Simulation summary

[harmonic transition-state theory on r2SCAN+rVV10//rev-vdW-DF2] formation of Mo(HBr)(NH)Br* from Mo(NH2)Br2* on the Mo/N-terminated (001) surface of β-Mo2N (remark: the same calculation in rev-vdW-DF2 missed its lab check on barriers; only an estimate, as no saddle converged): log₁₀ of the forward rate constant kf (s⁻¹) at 200 °C = -10.0, log₁₀ of the forward rate constant kf (s⁻¹) at 300 °C = -5.8, log₁₀ of the forward rate constant kf (s⁻¹) at 400 °C = -2.9